PaSe2S [P21/m, #11] was studied in r2SCAN+rVV10, where its theoretical band gap equals 0.00 eV.